DFT results

## Cu2ZnO4 [I41/a]
r2SCAN results
in-plane (ab) electron effective mass: 3.4 m₀
effective electron mass in the c direction: 1.7 m₀